Calculated properties

According to PET-OMat-S (machine-learned potential), tetragonal TlPd5As (P4/mmm, no. 123) (+2% axial strain in the [100] direction) has a strain energy per atom of 1.914 meV per atom and an applied uniaxial stress (σ > 0 for tension) of 1.785 GPa. At the SevenNet-l3i5 (machine-learned potential) level, trigonal NaK2Cl3 (P-3m1, no. 164) (biaxially strained by -2.4% in the (0001) plane) shows a strain energy per atom of 3.328 meV per atom and an average of the two in-plane principal stresses (tension taken as positive) of -0.790 GPa. According to rigid-ion Morse (force field), Ti3GeO8 (P3m1) (+2% biaxial strain in the (11-20) plane, other dimensions held) has a strain energy per atom of 11.68 meV per atom and an average of the two in-plane principal stresses (tension taken as positive) of 3.978 GPa. According to PET-OMat-S (machine-learned potential), M'-YTaO4 (P2/c) (-3.6% biaxial strain in the (001) plane) has a strain energy per atom of 26.04 meV per atom and an average of the two in-plane principal stresses (tension taken as positive) of -9.909 GPa. According to PET-OMAD-S (machine-learned potential), tetragonal VGaMg2P4 (I-4, no. 82) (biaxially strained by +2% in the (100) plane) has a strain energy per atom of 3.450 meV per atom and an average of the two in-plane principal stresses (tension taken as positive) of 1.260 GPa. At the SevenNet-l3i5 (machine-learned potential) level, monoclinic CrAgO2 (C2/m, no. 12) (biaxially strained by +1.5% in the (010) plane) (remark: doubtful) shows a strain energy per atom of 4.518 meV per atom and an average of the two in-plane principal stresses (tension taken as positive) of 3.804 GPa. According to SevenNet-0 (machine-learned potential), InTe-I (shear strain of +6.75% between the [001] and [100] directions) has a strain energy per atom of 1.342 meV per atom and a shear stress component of 0.273 GPa. According to RPBE, Na2LiF3 (P-3m1) (+2% biaxial strain in the (0001) plane, other dimensions held) has a strain energy per atom of 2.881 meV per atom and an average of the two in-plane principal stresses (tension taken as positive) of 1.886 GPa. At the SevenNet-0 (machine-learned potential) level, rhombohedral Cd2SeTe (R3m, no. 160) (-3.6% biaxial strain in (0001), no Poisson relaxation) shows a strain energy per atom of 22.95 meV per atom and an average of the two in-plane principal stresses (tension taken as positive) of -3.425 GPa. At the SevenNet-0 (machine-learned potential) level, InN (under uniaxial strain of +2.4% in the [0001] direction, other dimensions fixed) shows a strain energy per atom of 5.365 meV per atom and an applied uniaxial stress (σ > 0 for tension) of 4.446 GPa. According to PET-OMAD-S (machine-learned potential), orthorhombic MoW2Si6 (C222, no. 21) (-1.5% axial strain in the [100] direction) has a strain energy per atom of 3.404 meV per atom and an applied uniaxial stress (σ > 0 for tension) of -5.552 GPa. At the PET-OMat-S (machine-learned potential) level, rhombohedral GaInN2 (R3m, no. 160) (-1% axial strain in the [0001] direction) shows a strain energy per atom of 1.188 meV per atom and an applied uniaxial stress (σ > 0 for tension) of -2.671 GPa. At the DFT-PBEsol level, trigonal Co3Rh3Ru2 (P3m1, no. 156) (biaxially strained by +3% in the (0001) plane) (remark: doubtful) shows a strain energy per atom of 35.85 meV per atom. According to Stillinger-Weber (force field), trigonal Zn3SSeTe (P3m1, no. 156) (-1.5% biaxial strain in (0001), no Poisson relaxation) has a strain energy per atom of 8.616 meV per atom and an average of the two in-plane principal stresses (tension taken as positive) of -3.999 GPa. At the MACE-MPA-0 (machine-learned potential) level, trigonal In2NAs (P3m1, no. 156) (+1% biaxial strain in (0001), no Poisson relaxation) shows a strain energy per atom of 2.168 meV per atom and an average of the two in-plane principal stresses (tension taken as positive) of 1.559 GPa. According to DFT-PBE, a sheet of MoS2 (+1.5% biaxial strain in its plane) has a strain energy per atom of 6.345 meV per atom and an average in-plane stress (tensile positive) of 2.333 N/m.